Computed values

Q: What does DFT-r2SCAN give for K2AgAu (space group Amm2, #38)?
A: The formation enthalpy is -0.14 eV per atom.

Task: estimate the DFT-HSE06 result for LiNb2O5 (space group C2/m, #12).
Answer: electronic dielectric constant 5.11, frequency of the lowest-lying optic mode at the zone centre -95 cm^-1 and max. Gamma-point phonon frequency (incl. LO/TO splitting) 900 cm^-1

Q: What does DFT (LDA) give for Sc4Bi3Se (space group Cmmm, #65) (compare: mixture)?
A: The DFT-LDA atomic volume is 23.75 Å³/atom and the E_form calculated within the LDA is -0.990 eV per atom.

Task: estimate the DFT-r2SCAN result for the (10-11) surface of MoCo3 (space group P-6m2).
Answer: γ_surf 2.19 J m-2

Q: What does DFT-r2SCAN give for Li2Ga7 (space group R3m, #160)?
A: The mass per unit volume is 4.91 g/cm^3, the signed distance to the hull of all other phases (positive above) is -27 meV per atom and the cohesive energy is 2.79 eV per atom.

Q: What does DFT-r2SCAN give for Nb3Sb2Te5 (space group I-43m, #217)?
A: The formation enthalpy is -0.46 eV per atom.

Task: estimate the DFT-HSE06 result for AgHg2AlSe4 (space group I-42m, #121).
Answer: magnetic moment 0.00 Bohr magnetons per atom

Task: estimate the DFT-r2SCAN result for A15 Zr3Au.
Answer: shear elastic modulus 56 GPa and modulus of elasticity 145 GPa

Task: estimate the DFT-r2SCAN result for IrGeAs (space group Pmn21, #31).
Answer: cell volume per atom 17.1 Å³/atom

Task: estimate the DFT-r2SCAN result for NbVC2 (space group R-3m, #166).
Answer: magnetic moment 0.00 Bohr magnetons per atom

Q: What does r²SCAN+D4 give for Te2O3F2 (space group P-1, #2)?
A: The cell volume per atom is 14.4 Å³/atom.

Task: estimate the DD-RSH-CAM with spin-orbit coupling result for Cd2Ge2As3P (space group C2).
Answer: computed Eg 0.74 eV